crystal & symmetry & case & functional & work function φ [eV] & observed \\
\hline
Si3Te2Se & P-3m1 & (10-11) surface & r2SCAN+rVV10 & 4.26 & - \\
ZrTaN & P4/nmm & (210) surface & r2SCAN meta-GGA & 3.37 & - \\
(11-26)-oriented Nb3N2 surface & R-3c, no. 167 & - & r2SCAN meta-GGA & 3.46 & - \\
(311)-oriented HgCo2S4 surface & Fd-3m, no. 227 & non-spin-polarized & r2SCAN+rVV10 & 5.11 & - \\
(12-32)-oriented Li6AgCd2 surface & R-3m, no. 166 & - & r2SCAN meta-GGA & 3.14 & - \\
(110)-oriented Rb2NaAu7 surface & Cmmm, no. 65 & - & r2SCAN meta-GGA & 2.78 & - \\
NbNi15Sb4 & C2/m & (100) surface, no spin & r2SCAN meta-GGA & 4.71 & - \\
Sc2Au2Sn & P4/mbm & (211) surface & r2SCAN meta-GGA & 4.01 & - \\
(11-1)-oriented Fe8Co2Ga surface & C2/m, no. 12 & - & r2SCAN meta-GGA & 3.86 & - \\
(001)-oriented Ti2NbAl surface & Cmcm, no. 63 & - & r2SCAN meta-GGA & 4.43 & - \\
(102)-oriented Ce3OsSi surface & Fmmm, no. 69 & - & r2SCAN meta-GGA & 2.78 & - \\
V4GaSnC2 & P-6m2 & (0001) surface & r2SCAN meta-GGA & 4.72 & - \\
(210)-oriented Sc3HgN surface & Pm-3m, no. 221 & - & r2SCAN meta-GGA & 3.00 & - \\
MnFeAl12 & Amm2 & (110) surface & r2SCAN meta-GGA & 4.29 & - \\
Ti5Sn3 & P63/mcm & (0001) surface & r2SCAN meta-GGA & 3.56 & - \\
(114)-oriented Pt7InSi2 surface & I4/mmm, no. 139 & - & r2SCAN meta-GGA & 5.16 & - \\
(109)-oriented Fe4Ni5 surface & I4/mmm, no. 139 & - & r2SCAN meta-GGA & 4.91 & - \\
(101)-oriented ScCdIn2 surface & P4/mmm, no. 123 & - & r2SCAN+rVV10 & 3.97 & - \\
(010)-oriented SrCa3Pt surface & Cmmm, no. 65 & - & r2SCAN meta-GGA & 2.56 & - \\
Ca2PtSi2 & Immm & (013) surface & r2SCAN meta-GGA & 3.46 & - \\
(10-11)-oriented C40 tantalum disilicide surface & - & - & r2SCAN meta-GGA & 4.66 & TaSi2 (P6222): work function 4.71 eV (298 K) \\
(11-1)-oriented Mn3RhAs4 surface & P2/m, no. 10 & - & r2SCAN meta-GGA & 4.78 & - \\
Sr2Bi & I4/mmm & (001) surface & r2SCAN+rVV10 & 2.08 & - \\
La4IrO7 & C2/m & (20-1) surface & r2SCAN meta-GGA & 3.45 & - \\